| compound | symmetry | case | functional | remark | result |
|---|---|---|---|---|---|
| CoTe | P4/nmm | (001) surface | r2SCAN+rVV10 | - | work function 4.57 eV |
| Ba4Fe3Cr(SO4)8 | P1 | - | r2SCAN+U | the magnetic order is undecided | largest atomic moment 3.47 μB; magnetisation 0.14 T; lead of parallel spins over the best other order -1 meV per magnetic atom |
| WK2O3 | Immm | - | HSE06 hybrid DFT | - | calculated band gap 0.00 eV |
| Be4Al6O12S | I-43m | - | r2SCAN meta-GGA | - | density 2.76 g/cm³; energy above competing phases 151 meV/atom; cohesive energy 6.12 eV/atom |